Computed values

Task: estimate the DFT-r2SCAN result for a substitutional Ti impurity at the Hf site adjacent to a N interstitial defect in monoclinic hafnium oxide (net spin 0 μB at charge +3 and 1 μB at charge +2, in a metastable form at charge +2) (remark: it has rearranged away from the named sites; such values missed their lab check).
Answer: Franck–Condon shift dFC in charge state +3, from the geometry of charge state +2 0.95 eV, Huang–Rhys factor on the q = +3 potential energy surface, starting from the q = +2 structure 19, energy of the effective phonon mode at charge +3, 1D configuration coordinate for the +3/+2 transition 43 meV, Franck–Condon shift dFC in charge state +2, from the geometry of charge state +3 0.93 eV, Huang–Rhys factor on the q = +2 potential energy surface, starting from the q = +3 structure 20 and energy of the effective phonon mode at charge +2, 1D configuration coordinate for the +3/+2 transition 40 meV

Task: estimate the DFT-r2SCAN result for C on the Si site adjacent to a substitutional Cl impurity at the C site in 4H-silicon carbide (on the hexagonal site of C and the quasi-cubic site of Si, net spin 1 μB at charge +2 and 0 μB at charge +1, in a metastable form at charge +2) (remark: such values missed their lab check).
Answer: Franck–Condon shift dFC in charge state +2, from the geometry of charge state +1 0.64 eV, Huang–Rhys factor on the q = +2 potential energy surface, starting from the q = +1 structure 9.9, energy of the effective phonon mode at charge +2, 1D configuration coordinate for the +2/+1 transition 60 meV, Franck–Condon shift dFC in charge state +1, from the geometry of charge state +2 0.37 eV, Huang–Rhys factor on the q = +1 potential energy surface, starting from the q = +2 structure 6.4 and energy of the effective phonon mode at charge +1, 1D configuration coordinate for the +2/+1 transition 51 meV

Task: estimate the DD-r2SCAN result for a substitutional Al impurity at the Zn site adjacent to an O interstitial in IGZO (InGaZnO4) (P2/m) (with its cations ordered, net spin 1 μB at charge 0 and 0 μB at charge -1) (remark: one charge is never the lowest (negative U); such values missed their lab check).
Answer: Franck–Condon shift dFC in charge state 0, from the geometry of charge state -1 1.43 eV, Huang–Rhys factor on the q = 0 potential energy surface, starting from the q = -1 structure 43, energy of the effective phonon mode at charge 0, 1D configuration coordinate for the 0/-1 transition 30 meV, Franck–Condon shift dFC in charge state -1, from the geometry of charge state 0 1.94 eV, Huang–Rhys factor on the q = -1 potential energy surface, starting from the q = 0 structure 56 and energy of the effective phonon mode at charge -1, 1D configuration coordinate for the 0/-1 transition 32 meV